DFT results

When an O atom (neighbours Ga at 1.89 Å (which has 4 O), Ga at 1.92 Å (4 O), In at 2.25 Å (5 O), In at 2.53 Å (5 O); 2.51 Å from the defect) at an O vacancy (charge +2; the missing O was bonded to 1 In and 3 Ga; nearest metals In at 2.0 Å, Ga at 2.2 Å, Ga at 2.4 Å, Ga at 2.8 Å and Ga at 3.3 Å) in indium gallium oxide (amorphous, 1 In per 5 Ga) (smeared by 1 eV, energy axis anchored to the peak position measured for ZnO) is calculated with LAK with a full core hole on r²SCAN geometries (remark: such values missed their lab check; a learned potential made the glass; includes a lasting rearrangement of the glass), the O K-edge absorption threshold (taken at a cross-section of 0.25 Mb) is 532.27 eV, the center of gravity of the O K-edge absorption from 528 to 548 eV is 538.39 eV, the 1st peak energy in O K-XANES (of 3 peaks) is 533.3 eV, the E_peak (O K-edge XAS, 2nd of 3 peaks) is 537.2 eV and the hν at O K-edge XAS peak 3 of 3 is 540.2 eV.
We ran r²SCAN-D4//ωB97X-D3(BJ) on the gas-phase ion-pair formation e⁻ + CoH(iPr-amd) → CoH⁻ + iPr-amd⁺ (rearranged) + e⁻ (iPr-amd: N,N'-diisopropylacetamidinato) (remark: not checked against measurements; a ground state's spin is unsure) and found that its reaction threshold energy from thermochemistry at 0 K is 8.39 eV.
When the reaction Ni(EtCp)2* + H* → Ni(EtCp)* + EtCpH* on Al-terminated NiAl(100) (EtCpH: 1-ethylcyclopentadiene) is calculated with RPBE//rev-vdW-DF2 (remark: the path may rise further; only an estimate, as no saddle converged), the activation barrier from reactants adsorbed at infinite separation is 1.15 eV.
When one impact of a neutral 50 eV Ar atom on bare Si(100), with buckled dimers (p(2×2)) (incident at 55° from the normal, on a line that passes 1.52 Å from Si 0.7 Å below the top and 1.34 Å from Si 1.4 Å below the top, slab at 0 K) is calculated with RPBE on r²SCAN geometries (remark: not checked against measurements; not converged with the k-mesh; one trajectory, not a mean), the total-energy difference, final state (relaxed slab, departed species at rest) minus initial state (undisturbed slab, free projectile) is 5.86 eV.
We ran RPBE//rev-vdW-DF2 on H₂O adsorbed on C₂H₅-precovered Ru(101̄5) with 5.9 C₂H₅ per nm² (surface cell area 1.35 nm²) (remark: the same calculation in rev-vdW-DF2 missed its lab check on clean surfaces; the layer has a lower arrangement that the search missed; the search may have missed a lower arrangement of the layer; it binds differently on the clean surface) and found that its E_ads − E_ads(clean surface), positive if weaker is 0.59 eV.
When Mg GB diffusion in fcc Al (along the Σ3(111)[11̄0] STGB) is calculated with RPBE (remark: the same calculation in r2SCAN missed its lab check), the diffusion activation energy along [11̄0], including any defect formation is 1.11 eV, the diffusion activation energy along [112̄], including any defect formation is 1.11 eV, the activation energy in the easiest direction minus the bulk value is -0.07 eV and the activation enthalpy of s·δ·Dgb relative to volume diffusion, lowest-energy direction is -0.10 eV.
When the removal of one surface atom as Rh(g) on Cl-covered Rh(100) at a coverage of 7.0 Cl atoms/nm², starting from the clean surface (1.15 nm² surface cell) is calculated with rev-vdW-DF2//r²SCAN+rVV10 (remark: not checked against measurements; an upper bound; its electronic state is in doubt; r2SCAN+rVV10's magnetism here may be an artefact), the energy required for removal at the least strongly held site found, any ligands being taken from the surface is 6.06 eV.
When an In atom (bonded to 6 O; 3.89 Å from the defect) at an O vacancy with one H 2.8 Å away (charge -1; as H on metal; the missing O was bonded to 3 In and 1 Ga; the metals nearest to the vacant site are Ga at 1.4 Å, In at 2.0 Å, In at 2.5 Å, In at 3.6 Å and Ga at 3.9 Å) in non-crystalline In–Ga–Zn oxide with [In]:[Ga]:[Zn] = 3:1:1 is calculated with LAK on r²SCAN geometries (remark: such values missed their lab check, which had only other elements; a learned potential made the glass; metals trap two of the electrons, and in HSE06 such forms are almost never as stable as charge +1), the ¹¹⁵In nuclear quadrupole coupling constant (C_Q) is 161 MHz.
When the reaction Si-O + H2S → Si-SH + H-O of one molecule with one Si-O bond in HfSiO₄ (amorphous) (before reaction, molecule next to a 1.62 Å scissile bond chosen as representative, where the attacked silicon has 4 O ligands and the leaving oxygen binds 2 Si at 138° to the bond) is calculated with r²SCAN+rVV10 (remark: a learned potential made the glass), the distance of the departing oxygen atom from the attacked silicon atom is 1.62 Å, the distance between the attacked Si and the S of the molecule is 4.18 Å, the distance d(S–H) between the molecule's S and the H being transferred is 1.33 Å and the O(leaving)–H(transferred) distance is 2.69 Å.
We ran RPBE at r²SCAN's lattice on a Zn dopant on a Ga site adjacent to a S dopant on a N site in wurtzite gallium(III) nitride (#186) (charge 0, Cs symmetry, local vibrational mode: the 3rd highest of 3, in a phonon gap) (remark: its lab check passed, but had no case like this) and found that its vibrational frequency in the harmonic approximation is 383 cm⁻¹.
We ran r²SCAN-D4//ωB97X-D3(BJ) on the gas-phase dissociation GaCl2(iPr-amd) → GaCl(iPr-amd) + Cl (iPr-amd: N,N'-diisopropylacetamidinato) (remark: not checked against measurements) and found that its BDE at 0 K is 4.49 eV.
When a surface Ti atom (bonded to 5 O and H, and to C of the adsorbate; 0.7 Å below the adsorbate-free surface's top heavy atom) beside intact adsorbed AlEt3 on pristine (101) facet of anatase TiO₂ (adsorbate coverage of 0.86 per nm²) is calculated with r²SCAN ΔSCF on r²SCAN+rVV10 geometries (remark: its lab check passed, but had no case like this; its calibration, in a metal, may not carry over; at best metastable, as a reacted form is lower; less sure, as electrons probably drifted into a level that the hole pulls down; less sure for a transition metal in a compound), the BE(Ti 2p3/2) relative to E_vac of the surface prior to adsorption (single-line experimental calibration) is 463.07 eV.